{"formula": "antipovite (Cu₅O₂(PO₄)₂)", "case": "temperature: 300, mass of: P, mass: 74.9", "xc": "Boltzmann equation in r2SCAN+U, with P's mass set to 74.9", "remark": "without scattering by spins", "orientation-averaged phonon thermal conductivity at 300 K from the Boltzmann transport equation using r²SCAN+U and a modified mass for one element [W m⁻¹ K⁻¹]": 1.63, "phonon thermal conductivity κph in the best heat-conducting direction at 300 K with the mass of one atomic species altered (Boltzmann transport, r2SCAN with a Hubbard U correction) [W m⁻¹ K⁻¹]": 2.19, "κ_lat along the lowest-conductivity axis (T = 300 K, BTE, r²SCAN+U, mass of one atomic species changed) [W m⁻¹ K⁻¹]": 0.99, "ratio of highest to lowest directional lattice thermal conductivity at 300 K from the Boltzmann transport equation with r2SCAN+U and a modified atomic mass for one element": 2.20, "r2SCAN+U BTE mean phonon thermal conductivity κph at 300 K with no isotope disorder and the mass of one element substituted [W m⁻¹ K⁻¹]": 1.63, "κL along a at 300 K (r2SCAN+U BTE, one element's mass changed) [W m⁻¹ K⁻¹]": 1.80}
{"formula": "kotulskite (PdTe)", "case": "wavelength: 633, thickness: 10", "xc": "PBEsol", "spectrally averaged (400–700 nm) volume-normalised absorption of a small nanosphere in water [μm² per μm³]": 32.7, "spectrally averaged (700–1350 nm) volume-normalised absorption of a small nanosphere in water [μm² per μm³]": 3.4, "mean imaginary relative permittivity ε″ due to interband transitions in the 800–2500 nm range": 40.9}
{"formula": "CaMnSb2", "sg": "P4/nmm", "case": "(102) surface", "xc": "r2SCAN", "specific surface energy [J/m^2]": 0.5}
{"formula": "Sc₂Ge₂O₇", "sg": "No. 2", "xc": "r2SCAN", "modulus of elasticity in shear [GPa]": 42, "Young's modulus of elasticity [GPa]": 106}
{"formula": "MnOs intermetallic", "sg": "No. 221", "case": "(2 1 1) facet", "xc": "r2SCAN", "electron work function [eV]": 4.3}
{"formula": "bismuth thorium telluride (BiThTe)", "sg": "No. 129", "case": "(1 1 1) facet", "xc": "r2SCAN+rVV10", "electron work function [eV]": 3.4}
{"formula": "nickel zinc antimonide (NiZnSb)", "sg": "No. 216", "xc": "r2SCAN", "mass per unit volume [g/cc]": 8.03, "formation energy with respect to competing phases [meV/atom]": -28, "cohesion energy [eV per atom]": 3.13, "Fermi-level density of states [per eV per atom]": 0.363}
{"formula": "copper zinc gallium telluride (CuZn₂GaTe₄)", "sg": "No. 121", "xc": "r2SCAN", "r2SCAN electronic dielectric constant": 9.43}
{"formula": "PbTi2O6", "sg": "C2/m", "xc": "r2SCAN", "theoretical Kane energy at the minimum direct band gap [eV]": 0.00}
{"formula": "V2O5", "sg": "Pmmn", "xc": "HSE06, of the electrons alone, at long wavelengths", "refraction index": 1.992, "optical anisotropy Δn": 0.451, "lab value": "refractive index 2.42"}
{"formula": "Ba3Sn2P4", "sg": "P21/c", "xc": "r2SCAN's bands fitted to HSE06's (with spin-orbit coupling)", "electronic band gap used (HSE06 hybrid functional, spin-orbit effects included) [eV]": 1.34}
{"formula": "Na2TeO3", "sg": "P21/c", "xc": "r2SCAN", "phononic thermal conductivity κph parallel to the crystallographic a axis at 300 K from the BTE at the r2SCAN level [W m⁻¹ K⁻¹]": 1.84, "lattice thermal cond. κ_latt ∥ b (T = 300 K, r2SCAN, Boltzmann eq.) [W m⁻¹ K⁻¹]": 1.81, "c-axis phonon thermal conductivity κph at T = 300 K (Boltzmann transport equation, r²SCAN meta-GGA) [W m⁻¹ K⁻¹]": 1.89, "mean free path above which phonons carry half of the heat at 300 K (Boltzmann transport, r²SCAN) [nm]": 15.6, "Tr(κL)/3 of the isotopically pure material at 300 K (BTE, r2SCAN functional) [W m⁻¹ K⁻¹]": 1.86, "four-phonon scattering fraction for heat-carrying modes at 300 K from the Boltzmann transport equation with r2SCAN [%]": 12.2}